DFT results

4H-CSi was studied in GFN1-xTB (tight binding), where its energy relative to the R3m structure equals 9.05 meV/atom.